{"formula": "S8O", "sg": "Pca2_1", "xc": "DD-r2SCANH", "calculated lowest direct bandgap [eV]": 3.958}
{"formula": "La2SSe2", "sg": "C2/m", "xc": "HSE06", "calculated lowest direct bandgap [eV]": 2.749}
{"formula": "GaAl4N5", "sg": "I4/m", "xc": "HSE06", "calculated lowest direct bandgap [eV]": 5.288, "harmonic mean of the directional hole effective masses [mₑ]": 0.567}
{"formula": "CH2Br2", "sg": "C2/c", "xc": "LDA", "calculated lowest direct bandgap [eV]": 3.949}
{"formula": "Sn5SSe3Te", "sg": "R3m", "case": "constrained to the Pb5SSe3Te lattice", "xc": "HSE06", "calculated lowest direct bandgap [eV]": 0.517}
{"formula": "BeHg3Te3S", "sg": "R3m", "xc": "HSE06", "calculated lowest direct bandgap [eV]": 0.969, "harmonic mean of the directional hole effective masses [mₑ]": 0.188}
{"formula": "InGa6P7", "sg": "I-4m2", "case": "under biaxial strain of +2% in the (110) plane, other dimensions fixed", "xc": "HSE06", "calculated lowest direct bandgap [eV]": 2.058, "E_strain [meV atom⁻¹]": 9.537, "mean in-plane stress σ∥ (positive = tensile) [GPa]": 3.647}
{"formula": "C7H6N4Te3", "sg": "P-1", "xc": "HSE06+D3", "calculated lowest direct bandgap [eV]": 1.932}
{"formula": "ScSbSe3", "sg": "P2_1/m", "case": "biaxial ε∥ = +1.6%, (001) plane", "xc": "LDA", "calculated lowest direct bandgap [eV]": 0.857}
{"formula": "Pt2Ru2GeSi3", "sg": "Pm", "xc": "LAK", "remark": "doubtful: the gap is so narrow that the bands may be crossed or inverted", "calculated lowest direct bandgap [eV]": 0.375}
{"formula": "LaCdPO", "sg": "R-3m", "xc": "mBEEF", "calculated lowest direct bandgap [eV]": 1.952}
{"formula": "BiAs2InSe2Te4", "sg": "Pm", "xc": "sX-LDA", "calculated lowest direct bandgap [eV]": 0.372}